We ran LDA on monoclinic InGa₃Al₂As₂Sb₄ in C2 (remark: doubtful: it includes the strain energy of another functional's geometry) and found that its In₂AlAsSb₂–Ga₂AlAsSb₂ mixing energy (F222 endmembers as reference) is 4.035 meV atom⁻¹.